{"formula": "SmScRu2Si2", "sg": "Pmn2_1", "xc": "DFT-r2SCAN", "G-modulus [GPa]": 54, "Young's modulus [GPa]": 143}
{"formula": "AlPO4", "sg": "P2_1", "xc": "DFT-r2SCAN", "G-modulus [GPa]": 20, "Young's modulus [GPa]": 43, "measured": "AlPO4 (berlinite, P3121): shear modulus = 33 GPa (298 K, isotropic average, constant electric field)"}
{"formula": "SrCaFe2As3P", "sg": "Pm", "xc": "DFT-PBEsol", "G-modulus [GPa]": 49, "Young's modulus [GPa]": 122}
{"formula": "Nb4BN2", "sg": "Cmcm", "xc": "DFT-r2SCAN", "G-modulus [GPa]": 126.8, "Young's modulus [GPa]": 330}
{"formula": "Ti13Ga3B20", "sg": "Pmmm", "xc": "DFT-r2SCAN", "G-modulus [GPa]": 196.9, "Young's modulus [GPa]": 455}
{"formula": "3C-SiC", "sg": "F-43m", "xc": "r2SCAN+rVV10", "G-modulus [GPa]": 203, "Young's modulus [GPa]": 470, "measured": "shear modulus = 168.3 GPa (β, cubic), Young's modulus = 490 GPa (β, polycrystal, CVD material)"}
{"formula": "CaFeO3", "sg": "Pnma", "xc": "r2SCAN+U", "G-modulus [GPa]": 88, "Young's modulus [GPa]": 226}
{"formula": "Rb2HgP", "sg": "P6_3/mmc", "xc": "r2SCAN+rVV10", "G-modulus [GPa]": 8, "Young's modulus [GPa]": 21}
{"formula": "NaPbNdIrO6", "sg": "P21", "xc": "DFT-r2SCAN", "G-modulus [GPa]": 43, "Young's modulus [GPa]": 113}
{"formula": "TiNbAsSe", "sg": "Pmc2_1", "xc": "DFT-PBEsol", "G-modulus [GPa]": 69, "Young's modulus [GPa]": 178}
{"formula": "NaTi2VN4", "sg": "R-3m", "xc": "DFT-PBEsol", "G-modulus [GPa]": 127, "Young's modulus [GPa]": 312}
{"formula": "SiCN2", "sg": "Pmn2_1", "xc": "DFT-r2SCAN", "G-modulus [GPa]": 151, "Young's modulus [GPa]": 366}
{"formula": "ZrIrBi", "sg": "F-43m", "xc": "DFT-r2SCAN", "G-modulus [GPa]": 63, "Young's modulus [GPa]": 165}
{"formula": "Mn2FeSbO6", "sg": "R3", "xc": "r2SCAN+U", "G-modulus [GPa]": 63, "Young's modulus [GPa]": 168}
{"formula": "AgHgBr3", "sg": "Pmn2_1", "xc": "r2SCAN+rVV10", "G-modulus [GPa]": 8, "Young's modulus [GPa]": 21}
{"formula": "MgHfCu4", "sg": "F-43m", "xc": "DFT-r2SCAN", "G-modulus [GPa]": 66, "Young's modulus [GPa]": 170}
{"formula": "K2GeH6", "sg": "Fm-3m", "xc": "DFT-r2SCAN", "G-modulus [GPa]": 12, "Young's modulus [GPa]": 29}
{"formula": "VSi(BO3)2", "sg": "R-3", "xc": "r2SCAN+U", "G-modulus [GPa]": 123, "Young's modulus [GPa]": 304}
{"formula": "La2Co4Cu5Ag", "sg": "Pmmm", "xc": "DFT-r2SCAN", "G-modulus [GPa]": 38, "Young's modulus [GPa]": 103}
{"formula": "ScIr2", "sg": "Cmmm", "xc": "DFT-r2SCAN", "G-modulus [GPa]": 82, "Young's modulus [GPa]": 219}
{"formula": "Mn3WO6", "sg": "Pa-3", "xc": "r2SCAN+U", "G-modulus [GPa]": 47, "Young's modulus [GPa]": 124}
{"formula": "Be4P2Te", "sg": "I-4m2", "xc": "r2SCAN+rVV10", "G-modulus [GPa]": 64, "Young's modulus [GPa]": 153}
{"formula": "Ti3OsIr", "sg": "Cmcm", "xc": "DFT-r2SCAN", "G-modulus [GPa]": 116, "Young's modulus [GPa]": 296}
{"formula": "ZrTi2Co", "sg": "Pnma", "xc": "DFT-r2SCAN", "G-modulus [GPa]": 34, "Young's modulus [GPa]": 92}